First-principles data

Calculations on Rh on Zr's site in monoclinic ZrO2 (space group P21/c) (charge -2, spin 1/2, about C1 symmetry, nucleus: O with 2 Zr at 1.98 to 2.00 Å and 1 Rh at 2.19 Å, 2.19 Å from the atom with the most spin) with HSE06 (remark: this charge is never the stable one) yield a principal ¹⁷O hyperfine value (smallest in size) of -44.0 MHz, a principal ¹⁷O hyperfine value (middle in size) of -44.8 MHz, a principal ¹⁷O hyperfine value (largest in size) of -87.7 MHz and a core-polarization part of the isotropic ¹⁷O hyperfine coupling of 11.4 MHz.

With rev-vdW-DF2, we obtain for Si(CH3)2(OC(CH3)(CHC(CH3)(O))) adsorbed on the Pt(111) surface (remark: this method missed its lab check) a formation energy (against CH4(g), H2O(g), SiH4(g) and H2(g)) of 2.60 eV.

With rev-vdW-DF2, we obtain for SiH3CH3* scission to SiH2CH3* + H* over Ni-terminated δ-phase Ni2Si (100) (lattice axes b < a < c) carrying 2.9 preadsorbed PF3 per nm² (surface cell area 1.05 nm²) (remark: not checked against measurements; it may split as it lands; the layer rearranges into a higher form than its reference, and a lower one may exist) a reaction energy (each species adsorbed separately) of -0.45 eV.

With ωB97X-D3(BJ), we obtain for the product complex of the gas-phase ligand exchange Mo((CH3)3CN)2Cl2 + Al(CH3)3 → Mo((CH3)3CN)2(CH3)Cl + Al(CH3)2Cl (singlet spin state) a Mo-Cl distance (bond that the reaction breaks) of 2.61 Å, a Mo-Cl Mayer bond order (bond that the reaction breaks) of 0.54, a Al-C distance (bond that the reaction breaks) of 3.81 Å, a Al-C Mayer bond order (bond that the reaction breaks) of 0.00, a Mo-C distance (bond that the reaction forms) of 2.13 Å and a Mo-C Mayer bond order (bond that the reaction forms) of 1.16.

Calculations on an As vacancy in the interface region of Al2O3 on As-terminated In0.5Ga0.5As(001) (1.1 Å inside the In0.5Ga0.5As from interface 1, where its top As-terminated (001) surface meets Al2O3) with HISS (remark: one site in one model; the same calculation in HSE06 missed its lab check) yield a transition level above valence band of In0.5Ga0.5As (+3/+1) of 0.39 eV.

With PBEsol on HSE06 geometries, we obtain for Pd on Si's site in 4H-SiC (space group P63mc) (4H polytype, charge +1, spin 1/2, on the hexagonal site of Si, about C3v symmetry) a net spin on all the C atoms of 0.61 electrons, a net spin on all the Pd atoms of 0.25 electrons and a net spin on all the Si atoms of 0.14 electrons.

With HSE06, we obtain for a Si vacancy with added 2 H near the interface of pseudomorphic Si0.75Ge0.25 on Si(001) (at a depth of 3.4 Å in the Si0.75Ge0.25 from interface 1) (remark: one site in one model; this method missed its lab check) a transition level above valence band of Si0.75Ge0.25 (0/-1) of 0.73 eV.

With r2SCAN, we obtain for Cl on S's site next to interstitial H in 2H-MoS2 (space group P63/mmc) (2H polytype, at the measured lattice, charge -1, Cs symmetry) a mean distance from H to 2 Mo neighbours (for the defect's H, 72-site cell, one k-point) of 1.807 Å and a net spin moment of 1 μB.

Calculations on cadmium incorporated on the gallium sublattice complexed with a native gallium interstitial in hexagonal GaN (charge +2, atom: Cd with 5 N at 2.05 to 2.43 Å and 5 Ga at 2.40 to 2.62 Å, part of the defect) with r2SCAN yield a Bader charge of Cd (ground state) of 0.95 e.

Calculations on the reaction Mo(PF3)6(g) + 2 N2O(g) → Mo(s) + 2 POF3(g) + 4 PF3(g) + 2 N2(g) with rev-vdW-DF2 (remark: this method missed its lab check, putting depositions too far uphill) yield an electronic reaction energy of -3.04 eV, a reaction free energy with each gas at 1 bar (200 °C) of -7.32 eV, a reaction free energy with each gas at 1 bar (300 °C) of -8.12 eV and a reaction free energy with each gas at 1 bar (400 °C) of -8.92 eV.

With rev-vdW-DF2, we obtain for the band of the antisymmetric N-H stretch of weakly hydrogen-bonded NH2 bonded to N (one mode per cell) at the reacting site after the step O-MoCl4* + N2H4 → O-MoCl3(NHNH2)* + HCl (earlier: MoCl5 binds at O-H and loses Cl as HCl) on low-cristobalite SiO2(101) (single-silanol coverage: 4.9 nm⁻²) (cell area 1.6 nm²) (remark: such values missed their lab check in r2SCAN+rVV10; the product may have lower forms) a harmonic wavenumber of 3477 cm-1.

With PBEsol on rescaled r²SCAN geometries, we obtain for interstitial oxygen (O_{i}) diffusion in V2N (space group P-31m) (remark: not checked against measurements) a migration barrier for diffusion in three dimensions (without zero-point energy) of 2.73 eV and a migration barrier for diffusion in three dimensions (with zero-point energy from r2SCAN) of 2.72 eV.

Calculations on a Ga atom (bonded to 5 O at 1.84 to 2.05 Å) in a-InGaO (In:Ga = 1:1) (defect-free quenched configuration #6) with LAK on r²SCAN geometries (remark: such values missed their lab check; a learned potential made the glass) yield a quadrupole coupling C_Q of ⁷¹Ga of 11.0 MHz.

Calculations on the gas-phase protolysis Rh(MeCp)(chd) + CH3SH → Rh(CH3S)(chd) + MeCpH (MeCpH: 1-methylcyclopentadiene, chd: 1,3-cyclohexadiene) with transition-state theory with Eckart tunneling on ωB97M-V//ωB97X-D3(BJ) (remark: this method missed its lab check on rates; part of the path wasn't followed, so the barrier may be higher) yield a log10 of the reaction probability per collision (100 °C, high-pressure limit) of -18.9, a log10 of the reaction probability per collision (200 °C, high-pressure limit) of -16.1, a log10 of the reaction probability per collision (300 °C, high-pressure limit) of -14.2 and a log10 of the reaction probability per collision (400 °C, high-pressure limit) of -12.9.

With r2SCAN, we obtain for an O atom (bonded to 1 In and 3 Zn; 3.53 Å from the defect) at interstitial H (charge -1; as a hydroxyl; nearest metals In at 2.4 Å, In at 2.5 Å, Zn at 2.6 Å, Zn at 2.8 Å and In at 3.0 Å) in a-InZnO (In:Zn = 1:3) (remark: not checked against measurements; a learned potential made the glass; it may ionize in a larger cell; metals trap two of the electrons, and in HSE06 such forms are almost never as stable as charge +1; without the cell's charged background, about 0.2 eV higher per unit of positive charge; with the core hole its sign may differ) an initial-state O 1s binding-energy shift (relative to its element's mean in the defect-free film) of 0.45 eV and an initial-state O 1s binding-energy shift (relative to the same atom without the defect) of 0.00 eV.

Calculations on yttrium incorporated on the zirconium sublattice complexed with hydrogen at an interstitial site in HfZrO4 (space group Pc) (overall spin moment 1 μB when the defect charge is -1, 0 μB when it is -2, metastable arrangement when it is -1) with r2SCAN (remark: one charge is never the lowest (negative U); such barriers missed their lab check, and real ones can be far lower) yield a Marcus capture barrier (electron capture at charge -1) of 0.09 eV.

Calculations on the gas-phase dissociative electron attachment e⁻ + Cu(Me-amd)2 → Cu(Me-amd)⁻ (rearranged) + Me-amd (Me-amd: N,N'-dimethylacetamidinato) with ωB97M-V//ωB97X-D3(BJ) (remark: not checked against measurements) yield a thermochemical threshold energy at 0 K of 1.99 eV.

With PBE0-D4//rev-vdW-DF2, we obtain for solid Zr(C12H24N3)2Cl2 (C12H24N3 has SMILES CC(C)N=C([N-]C(C)C)N1CCCCC1) (P-1 molecular solid, 2 f.u. in each primitive cell, hypothetical packing borrowed from the analogous titanium compound) (remark: the same calculation in rev-vdW-DF2 missed its lab check on differences between like compounds) a static sublimation energy (no vibrations) of 150.3 kJ/mol, a sublimation enthalpy at 298 K (estimated as the static energy minus 2RT) of 145.3 kJ/mol and a D4 dispersion part of the static sublimation energy of 158.8 kJ/mol.

With PBEsol on HSE06 geometries, we obtain for molybdenum incorporated on the zinc sublattice in wurtzite ZnO (charge +3, spin 1/2, about Cs symmetry, nucleus: O with 4 Zn at 1.94 to 1.98 Å, 4.02 Å from the atom with the most spin, mean of 2 alike) (remark: the sign means little, as η is near 1) a quadrupole coupling eQVzz/h of ¹⁷O of -0.33 MHz.

With HSE06 (partly with r²SCAN force constants) + T-matrix, we obtain for iron incorporated on the boron sublattice in zinc-blende BN (neutral defect with 5 unpaired electrons) (remark: not checked against measurements; leaves out scattering by the defect's spin or reorientation) a lowest resonant phonon-scattering frequency (sharp or broad, from the scattering phase shifts) of 7.3 THz.

With HSE06 on r²SCAN+rVV10 geometries, we obtain for wurtzite AlN with Ca on 16.7% of the cation sites and Ti on 16.7% of the cation sites ((0001) film at -1% biaxial strain, one quasi-random Al32Ca8Ti8N48 cell, uniform polarization reversal through the layered hexagonal structure) a calculated band gap (at the transition state) of 1.61 eV.

Calculations on N on O's site next to N on O's site in monoclinic HfO2 (space group P21/c) (on the O site with 3 Hf neighbours at a mean 2.08 Å and the O site with 3 Hf neighbours at a mean 2.08 Å, net spin 1 μB at charge +1 and 0 μB at charge 0) with r2SCAN (remark: it has rearranged away from the named sites; one charge is never the lowest (negative U); such barriers missed their lab check, and real ones can be far lower) yield a classical capture barrier from the configuration-coordinate curves (electron capture at charge +1) of 0.78 eV and a Marcus capture barrier (electron capture at charge +1) of 0.24 eV.

Calculations on the Langmuir–Hinshelwood step TiF* + H* → Ti* + HF* on the Si/Ti-terminated (0001) face of Ti5Si3 with harmonic transition-state theory on r²SCAN+rVV10//rev-vdW-DF2 (remark: the same calculation in rev-vdW-DF2 missed its lab check on barriers; run without spin, with rev-vdW-DF2's change with spin added; the program warned about an electronic state) yield a log10 of the forward rate constant in s⁻¹ (200 °C, per site at unit coverages) of -21.6, a log10 of the forward rate constant in s⁻¹ (300 °C, per site at unit coverages) of -15.4, a log10 of the forward rate constant in s⁻¹ (400 °C, per site at unit coverages) of -11.1 and a log10 of the backward rate constant in s⁻¹ (300 °C, per site at unit coverages) of 12.9.

Calculations on BaTiO3 (space group P4mm) (tetragonal perovskite, sheared along [101] on the (010) plane, otherwise stress-free) with PBEsol (remark: in r2SCAN the structure is unstable, or nearly so, even before it's strained) yield a true shear stress (at 1.4% shear strain) of 1.24 GPa.

With ωB97M-V/SMD//B3LYP-D4, we obtain for the second intermediate in the aqueous cleavage of the Si-Sb bond of SiH2(OH)-SbH2 (a cluster model of antimony-doped silicon) by NH2O⁻ (3 further explicit waters, etchant at 1 mol/L, associative path; at this point: with the bond broken and a new group on the center) an intrinsic atomic orbital charge on the central Si of 1.37 e and an intrinsic atomic orbital charge on the leaving Sb of -0.59 e.

With r2SCAN, we obtain for an O atom (bonded to 3 In; 2.77 Å from the defect) at interstitial H (charge -1; as a hydroxyl; nearest metals In at 2.5 Å, In at 2.7 Å, In at 2.9 Å, In at 2.9 Å and In at 3.1 Å) in a-In2O3 (remark: not checked against measurements; a learned potential made the glass; the structure isn't a minimum in HSE06; it may ionize in a larger cell; metals trap two of the electrons, and in HSE06 such forms are almost never as stable as charge +1; without the cell's charged background, about 0.2 eV higher per unit of positive charge; with the core hole its sign may differ) an initial-state O 1s binding-energy shift (relative to its element's mean in the defect-free film) of 0.00 eV and an initial-state O 1s binding-energy shift (relative to the same atom without the defect) of 0.01 eV.

Calculations on silicon segregated at the Rh(111)∥Ti(0001) coincidence interface (interface of 16:13 surface cells, lattices rotated 13.9° relative to each other, Ti strain components 1.6% and 1.6%, one Rh atom per 1.00 nm² replaced by the solute at 1.1 Å from the interface) with r2SCAN (remark: not checked against measurements; an idealized interface, with no sites tried inside the Ti; a lower structure may exist) yield a segregation energy from a substitutional site in bulk Rh (negative if bound) of 0.08 eV.

With r²SCAN+rVV10 with HSE06 band edges, we obtain for argon at an interstitial site in gamma-InSe (optimal growth conditions for doping, Ar at 0 eV on a chemical-potential scale where the pure element is 0) (remark: a lower state may be missing; not converged with the cell's size; not checked against measurements) a formation energy with Fermi level at valence band top (charge 0) of 1.64 eV.

Calculations on interstitial H in amorphous Ga-Zn oxide (Ga:Zn = 1:1) (162-atom sample no. 7) with HSE06 + transition-state theory with r²SCAN prefactors (remark: a learned potential made the glass; the activation energy is too high, to judge by measurements) yield an activation energy of the defect's diffusivity (charge +1, 100 to 400 °C) of 1.13 eV and a log10 of the diffusivity's Arrhenius prefactor in cm²/s (charge +1, 100 to 400 °C) of -2.1.

Calculations on the band of the O-H stretch of weakly hydrogen-bonded OH bonded to Ga and W (one mode per cell) at the reacting site before the step O-WF5* + H2O → O-WF4(OH)* + HF (earlier: WF6 binds at O-H and loses F as HF) on a-InGaZnO4 (6.9 OH/nm²) (cell area 1.2 nm²) with PBEsol (remark: one small patch, and a learned potential made the glass) yield a mean length of the stretching bonds of 0.983 Å.

Calculations on InSb (space group F-43m) doped with 4.5×10²⁰ cm⁻³ Si occupying 3.12% of the Sb sublattice (neutral dopants in a periodic supercell, lattice constants fixed at the undoped r2SCAN+rVV10 values, without SOC) with HSE06 on r²SCAN geometries (remark: not checked against measurements) yield a number of free holes per dopant of 1 and a calculated band gap of the undoped host of 0.317 eV.

With RPBE//rev-vdW-DF2, we obtain for SiF2* on tetragonal MoSi2(110) (Mo/Si termination) (remark: the same calculation in rev-vdW-DF2 missed its lab check on binding energies) a harmonic free energy of adsorption at 10 Pa (200 °C) of -0.44 eV, a harmonic free energy of adsorption at 10 Pa (300 °C) of -0.19 eV and a harmonic free energy of adsorption at 10 Pa (400 °C) of 0.05 eV.